{"formula": "Cu1 Fe1 Sb1", "sg": "R3m", "case": "Mn substituting for Cu (MnCu) (8-fold site), substituted fraction x = 1/8", "xc": "PBEsol+DMFT", "largest lasting magnetic moment of any d shell in the paramagnetic regime [μB]": 3.102, "largest instantaneous d-shell magnetic moment [μB]": 3.331}
{"formula": "Ca3 Cu2 O5", "sg": "Immm", "case": "F substituting for O (FO) (site 3 of 3), with 20% fluorine", "xc": "PBEsol+DMFT", "largest lasting magnetic moment of any d shell in the paramagnetic regime [μB]": 0.000, "largest instantaneous d-shell magnetic moment [μB]": 0.262}
{"formula": "L12-ordered Fe3Pt", "case": "Ta substituting for Fe (TaFe), substituted fraction x = 1/24", "xc": "PBEsol+DMFT", "largest lasting magnetic moment of any d shell in the paramagnetic regime [μB]": 2.099, "largest instantaneous d-shell magnetic moment [μB]": 2.534}
{"formula": "Al1 Nb6 Pt1", "sg": "Pm-3", "xc": "PBEsol+DMFT", "largest lasting magnetic moment of any d shell in the paramagnetic regime [μB]": 0.174, "largest instantaneous d-shell magnetic moment [μB]": 1.742}
{"formula": "Fe4 Nb1 Pd1", "sg": "F-43m", "case": "neutral Nb-on-Pd antisite (NbPd), cell size N_atoms = 24", "xc": "PBEsol+DMFT", "largest lasting magnetic moment of any d shell in the paramagnetic regime [μB]": 1.281, "largest instantaneous d-shell magnetic moment [μB]": 2.149}
{"formula": "Fe3PtNi2", "sg": "P4/mmm", "case": "(110) surface, 5.5 Å film", "xc": "PBEsol+DMFT", "largest lasting magnetic moment of any d shell in the paramagnetic regime [μB]": 2.830, "largest instantaneous d-shell magnetic moment [μB]": 2.957}
{"formula": "ilmenite-type MgGeO3", "sg": "R-3", "case": "Mo substituting for Mg, 1 in 8", "xc": "PBEsol+DMFT", "largest lasting magnetic moment of any d shell in the paramagnetic regime [μB]": 1.898, "largest instantaneous d-shell magnetic moment [μB]": 2.098}
{"formula": "Co8 Sn1", "sg": "I4/mmm", "case": "(101) surface plane, 9.7 Å thick film", "xc": "PBEsol+DMFT", "largest lasting magnetic moment of any d shell in the paramagnetic regime [μB]": 1.418, "largest instantaneous d-shell magnetic moment [μB]": 1.790, "quasiparticle mass enhancement 1/Z": 2.928}
{"formula": "Ni1 Rh2 Se6", "sg": "P-1", "xc": "PBEsol+DMFT", "largest lasting magnetic moment of any d shell in the paramagnetic regime [μB]": 0.172, "largest instantaneous d-shell magnetic moment [μB]": 1.211, "quasiparticle mass enhancement 1/Z": 1.184}
{"formula": "Cl6 Li1 Ti1 Tl2", "sg": "P-3m1", "case": "(10-10) surface plane, 5.9 Å thick film", "xc": "PBEsol+DMFT", "largest lasting magnetic moment of any d shell in the paramagnetic regime [μB]": 0.994, "largest instantaneous d-shell magnetic moment [μB]": 1.393}
{"formula": "Ca1 Co4 La1", "sg": "F-43m", "case": "Ta substituting for Ca (TaCa), substituted fraction x = 1/4", "xc": "PBEsol+DMFT", "largest lasting magnetic moment of any d shell in the paramagnetic regime [μB]": 0.440, "largest instantaneous d-shell magnetic moment [μB]": 1.492}
{"formula": "Gd1 Ni1 O3", "sg": "R-3c", "xc": "PBEsol+DMFT", "largest lasting magnetic moment of any d shell in the paramagnetic regime [μB]": 0.580, "largest instantaneous d-shell magnetic moment [μB]": 1.351}
{"formula": "Al4 Nb1 Zr1", "sg": "F-43m", "case": "neutral Nb monovacancy (VNb), cell size N_atoms = 24", "xc": "PBEsol+DMFT", "largest lasting magnetic moment of any d shell in the paramagnetic regime [μB]": 0.128, "largest instantaneous d-shell magnetic moment [μB]": 1.745}
{"formula": "Ca1 Rh2 Si2", "sg": "I4/mmm", "xc": "PBEsol+DMFT", "largest lasting magnetic moment of any d shell in the paramagnetic regime [μB]": 0.031, "largest instantaneous d-shell magnetic moment [μB]": 1.139, "quasiparticle mass enhancement 1/Z": 1.041}
{"formula": "rhombohedral LaFeO3", "xc": "PBEsol+DMFT", "largest lasting magnetic moment of any d shell in the paramagnetic regime [μB]": 4.638, "largest instantaneous d-shell magnetic moment [μB]": 4.670}
{"formula": "ordered MgZr0.5Ti0.5O3", "sg": "R3", "xc": "PBEsol+DMFT", "largest lasting magnetic moment of any d shell in the paramagnetic regime [μB]": 0.010, "largest instantaneous d-shell magnetic moment [μB]": 1.159}